Q: What does r²SCAN on r²SCAN+rVV10 geometries give for a surface Si atom (bonded to 3 N, and to C of the adsorbate; 0.2 Å below the adsorbate-free surface's top heavy atom) beside reacted SiH(NMe2)3 (split into C6H18N3Si (on N and Si) and H (on N)) on bare β-Si3N4(0001) (coverage 0.67 per nm²) (remark: the surface is metastable, as it has a lower form; other products may be lower)?
A: The Bader charge of Si (ground state) is 2.98 e and the Bader charge of Si (with the core hole, counting its charge) is 2.65 e.